First-principles data

hybrid DFT (HSE06) gives ordered In0.5Al0.5Sb [P-4m2] a calculated band gap of 1.15 eV. hybrid DFT (HSE06) gives YSc2Al2N5 [Cm] a calculated band gap of 1.60 eV. hybrid DFT (HSE06) gives TaC2 [P6/mmm] a calculated band gap of 0.00 eV. WC gives B2PAs [P-4m2] (under 4 GPa pressure) a calculated band gap of 0.94 eV. DFT (LDA) predicts that Ba2GaTaO6 [P4/mmm] has a calculated band gap of 1.11 eV. rVV10 predicts that TiF [R-3m] (under 3 GPa pressure) has a calculated band gap of 0.00 eV. revTPSS gives AlInNb2O8 [Cm] a calculated band gap of 3.42 eV. DFT (PBEsol) predicts that AlAs [P42/mnm] has a calculated band gap of 1.30 eV. Experiment gives AlAs (F-43m) a band gap of 2.17 eV (indirect, approximate). DFT (PBEsol) predicts that GeSb2Se2Te2 [R-3m] (+1% (10-10) biaxial strain) has a calculated band gap of 0.00 eV. hybrid DFT (HSE06) predicts that CdHg2In3Sb3Te3 [Cm] has a calculated band gap of 0.38 eV. hybrid DFT (HSE06) predicts that GaAlN2 [R3m] (at 6 GPa) has a calculated band gap of 4.29 eV. HISS gives YRh2Zn3 [P6/mmm] a calculated band gap of 0.00 eV. hybrid DFT (HSE06) gives Mo4WRu3 [I4/mmm] (at the lattice parameters of Ta4WRu3) a calculated band gap of 0.00 eV. BEEF-vdW predicts that AgLaPtAu [R3m] has a calculated band gap of 0.00 eV. LC-ωPBE predicts that Ga6P2AsSb3 [P3m1] (+1.2% uniaxial strain parallel to [0001]) has a calculated band gap of 4.40 eV. hybrid DFT (HSE06) gives ordered Mg0.5Zn0.5Se [P-4m2] a calculated band gap of 2.92 eV.